1. Mg14MnCrO16 (Pmmm): r2SCAN+U shifted to the HSE06 gap refractive index along the a axis at 589 nm 1.78, index of refraction for b-polarized light (589 nm) 1.78, refractive index at 589 nm for light polarized along c 1.76
2. CuMnS2Tl (I-4m2): r2SCAN shifted to the HSE06 gap no(589 nm) 3.37, refractive index at 589 nm for light polarized along c 3.15
3. copper germanium sulfide (Fdd2): r2SCAN shifted to the HSE06 gap refractive index along the a axis at 589 nm 3.37, index of refraction for b-polarized light (589 nm) 3.68, refractive index at 589 nm for light polarized along c 3.44
4. Cs3K2P4 (C2/m): r2SCAN+rVV10 shifted to the HSE06 gap refractive index n at 4° from [010] (λ = 589 nm) 2.28, principal refractive index at 589 nm (axis inclined 46° to c) 2.34, n(589 nm) at 22° from the a axis 2.73
5. ScSe3Y (C2/m): r2SCAN+rVV10 shifted to the HSE06 gap index of refraction for b-polarized light (589 nm) 3.02, n(589 nm) at 25° from the a axis 3.13, principal refractive index at 589 nm (axis inclined 45° to c) 3.16
6. BiInNa2Te4 (P2/m): r2SCAN+rVV10 shifted to the HSE06 gap refractive index at 589 nm nearly normal to the bc plane 3.61, principal refractive index at 589 nm (axis inclined 7° to c) 3.71, index of refraction for b-polarized light (589 nm) 4.29
7. Cl6MgNaPb (P-31c): r2SCAN+rVV10 shifted to the HSE06 gap no(589 nm) 2.41, refractive index at 589 nm for light polarized along c 2.17
8. C12H19BiN2O4S (Pc): r2SCAN shifted to the HSE06 gap + SOC principal refractive index at 589 nm (axis inclined 19° to c) 1.67, index of refraction for b-polarized light (589 nm) 1.72, n(589 nm) at 36° from the a axis 1.78